r²SCAN predicts that AuGe<sub>2</sub> [Cmcm] has a shear modulus G of 32 GPa and an E of 84 GPa.
r²SCAN predicts that LuGe [Cmcm] has a shear modulus G of 61 GPa and an E of 149 GPa.
r²SCAN predicts that Y<sub>4</sub>Ba<sub>3</sub>O<sub>9</sub> [R32] has a formation energy per atom of -3.46 eV per atom.
r²SCAN predicts that In<sub>2</sub>HgGe<sub>2</sub>Si<sub>3</sub>As<sub>4</sub> [Cc] has an electronic part of the relative permittivity at the r²SCAN level of 15.20.
r²SCAN+U, scaled to measurement gives Sr<sub>2</sub>SbAs<sub>3</sub>O<sub>12</sub> [C2/m] (ion: Mn2+, site: Sr) a Mn²⁺ emission energy (r2SCAN+U) of 2.53 eV.
r²SCAN gives SnCrSbO<sub>6</sub> [P4<sub>2</sub>nm] a total magnetic moment per atom of 0.00 Bohr magnetons per atom.
r²SCAN+rVV10 gives CdZn15 [P-6m2] a formation energy per atom of 0.03 eV per atom.
r²SCAN predicts that La<sub>2</sub>O<sub>4</sub> [C2/m] has a formation energy per atom of -3.15 eV per atom.
HSE predicts that InMgY<sub>3</sub>CaSe<sub>8</sub> [Pmc2<sub>1</sub>] has a calculated minimum direct energy gap of 2.74 eV and a calculated electronic band gap E<sub>g</sub> with SOC included of 2.61 eV.
r²SCAN+rVV10 gives AcI<sub>3</sub> [P6<sub>3</sub>/mmc] a formation energy per atom of -1.67 eV per atom.
r²SCAN+rVV10 predicts that Tl2SnTe5 [I4/mcm] has a formation energy per atom of -0.24 eV per atom.
r²SCAN predicts that a (011)-oriented surface of Ga<sub>2</sub>Ba<sub>4</sub>O<sub>7</sub> [P2<sub>1</sub>/c] has a surface energy per unit area of 0.83 J/m^2.
r²SCAN predicts that Mo3Te3I [R-3] has a formation energy per atom of -0.33 eV per atom.
r²SCAN gives the (001) surface of CsSc4SiO2Te2 [P4/mmm] a work function φ of 0.94 eV.
r²SCAN+rVV10 predicts that IrCuTe<sub>4</sub> [P2<sub>1</sub>/c] has an incompressibility of 86 GPa.
HSE gives ordered Ba0.5Sr0.5MgTaN3 [P2_1/m, No. 11] a calculated minimum direct energy gap of 2.75 eV.
r²SCAN gives Cu29Be3Ge4 [C2/m] a formation energy per atom of -0.01 eV per atom.
the study of adsorption in HSE06 (starting from r²SCAN's structures) predicts that the (001) surface of ZnFe2(SeO4)4 [P-1] has a HSE06 adsorption energy of H<sub>2</sub>O of -0.89 eV, a HSE06 adsorption energy of NH<sub>3</sub> of -1.33 eV and a H<sub>2</sub>O adsorption energy minus NH<sub>3</sub> adsorption energy with the HSE06 hybrid functional of 0.44 eV.
r²SCAN gives the (111) surface of Ca3Cd(O2)4 [P2] a surface energy per unit area of 0.71 J/m^2.
r²SCAN gives Be<sub>4</sub>CuIr [F-43m] a total magnetic moment per atom of 0.00 Bohr magnetons per atom.
r²SCAN predicts that In<sub>2</sub>BeO<sub>4</sub> [Pnma] has an incompressibility of 178 GPa.
r²SCAN+rVV10 gives a (001)-oriented surface of B<sub>2</sub>S<sub>3</sub> [Cm] a surface energy per unit area of 0.09 J/m^2.
HSE predicts that MgCsSiTe<sub>3</sub> [P-31m] has a calculated band gap E<sub>g</sub> of 2.55 eV.
HSE predicts that ZnScGaO4 [P2/m] has an n-type Fermi surface complexity factor N<sub>v</sub>*K* from HSE06 of 1, a HSE06 electron effective mass along the lightest direction of 0.34 mₑ, a m<sub>e</sub>* (HSE06, heaviest direction) of 0.43 mₑ, a smallest HSE06-calculated vertical energy difference between the electron band and the next band near the CB edge of 1.62 eV, an assured electron Fermi-surface complexity factor N<sub>v</sub>*K* at the HSE06 level of 1 and an assured m*<sub>DOS</sub>,e (HSE06) of 0.37 mₑ.
HSE06+D3 predicts that Mo<sub>13</sub>PdS<sub>26</sub> [P-3] has a calculated band gap E<sub>g</sub> of 1.22 eV.
r²SCAN predicts that Sc2Hf3N6 [C2/m] has a ρ<sub>calc</sub> of 8.50 g/cm³, an energy above the convex hull of competing phases of 17 meV per atom and a cohesive energy of 7.05 eV per atom.
r²SCAN gives SnHf<sub>2</sub>O<sub>5</sub> [P-1] a ρ<sub>calc</sub> of 8.77 g/cm³, an energy above the convex hull of competing phases of 130 meV per atom and a cohesive energy of 6.85 eV per atom.
HSE gives VScO<sub>3</sub> [Ibca] a calculated minimum direct energy gap of 2.53 eV.
GGA-PBEsol gives a (110)-oriented surface of La<sub>3</sub>BN<sub>3</sub> [P4/mmm] a surface energy per unit area of 0.84 J/m^2.
r²SCAN+rVV10 gives Zr<sub>4</sub>Sc<sub>8</sub>Cs<sub>3</sub>O<sub>8</sub>N<sub>8</sub> [R-3m] a shear modulus G of 45 GPa and an E of 120 GPa.
r²SCAN predicts that AlZnCuLi [F-43m] has a formation energy per atom of -0.22 eV per atom.
r²SCAN+U ΔSCF gives AlLaBr<sub>6</sub> [P-1] a Ce³⁺ Stokes shift of 0.16 eV.